DFT results

When m-phase HfO2 (P21/c) with a cerium content of 12.5% of all cations (Hf28Ce4O64 SQS supercell, one configuration, matched to the polar phase's (001) plane at -2% biaxial strain, own lowest-energy orientation) is calculated with r2SCAN+rVV10 (remark: the monoclinic phase is strongly distorted), the mean Born charge of cerium is 5.42 e, the mean Born charge of hafnium is 5.23 e and the mean Born charge of oxygen is -2.63 e.